## ZnIn2GeO6 [R3]
evGW0@r²SCAN results
computed smallest direct gap: 3.646 eV

## CoPtPd2Si5 [P3m1], +1.5% uniaxial strain along [0001]
PET-MAD-S 1.6 (machine-learned potential) results
volume: 15.3 Å³ per atom

## Ir3Au [P4/mmm]
r2SCAN results
density: 21.31 g/cm³
mean distance to the nearest neighbour: 2.703 Å
lattice constant a: 2.763 Å
lattice constant c: 7.897 Å
shortest distance from Au to another atom: 2.763 Å

## Zr3TaPt4Pd8 [I4/mmm]
EAM (force field) results
lowest optical phonon at the zone centre (negative if imaginary): 32.05 cm⁻¹

## GaSCl [R3m], on the lattice of AlSCl
rev-vdW-DF2 results
elastic constant C33: 34.64 GPa
elastic constant C44: 7.17 GPa
Poisson's ratio (Hill average): 0.265

## Rh2CuAl4 [I4/mmm]
r²SCAN+rVV10 results
volume: 14.1 Å³ per atom

## C8H10P2 [P21/c], at 4 GPa
rVV10 results
volume: 8.7 Å³ per atom

## AlGa3Te6 [R-3]
r2SCAN results
density of states within about 0.2 eV of the Fermi level: 0.262 states/eV per atom

## Au2CuBi [P4/mmm]
r2SCAN results
density of states within about 0.2 eV of the Fermi level: 0.274 states/eV per atom
mean Fermi velocity: 8.925 10⁵ m/s

## Sr2InBi5 [I4/mmm], started as I4/mmm
HSE03 results
density of states within about 0.2 eV of the Fermi level: 0.525 states/eV per atom

## ZrRu3Ge2Si2 [Pm]
MACE-MPA-0 (machine-learned potential) results
lowest optical phonon at the zone centre (negative if imaginary): 84.50 cm⁻¹

## Rh4NiPtAl6 [P4/mmm]
PET-OMat-S (machine-learned potential) results
lowest optical phonon at the zone centre (negative if imaginary): 51.56 cm⁻¹